Simulation summary

Compound, System, Functional, Remark, Result
bare Ru(0001) surface, "reaction Hf(NEtMe)4 → Hf(NEtMe)3* + NEtMe* (Hf(NEtMe)4 = tetrakis(ethylmethylamido)hafnium) at a full inhibitor layer of butylphosphonic acid (bound by BuPO3H2 → PC4H10O3* + ½ H2; 5.7 per nm²), less one molecule per cell,, 1.57 nm² supercell, gas pressure 10 Pa", transition-state theory on rev-vdW-DF2//r2SCAN+rVV10, "not checked against measurements; a surface atom is drawn up, over an unknown barrier; from a constrained structure, not a true saddle; the reference layer relaxed to a lower form; with estimated vibrations", log10 of the rate constant of the reaction from the adsorbed state in s⁻¹ (250 °C) -55.3
amorphous SiO2 with 4.1 OH per nm², "reaction O-[C2H6ClSi]* + MoO2Cl2 → O-MoOCl2(O[C2H6ClSi])* at a full inhibitor layer of dichlorodimethylsilane (bound by SiMe2Cl2 + H* → SiC2H6Cl* + HCl; 2.8 per nm²), 1.45 nm² cell, gas at 10 Pa", transition-state theory on HSE06-D3(BJ)//r2SCAN+rVV10, not checked against measurements; one patch of a glass that a learned potential made; the slab has a lower form; with estimated vibrations, log10 of the rate constant of the reaction from the adsorbed state in s⁻¹ (400 °C) -0.7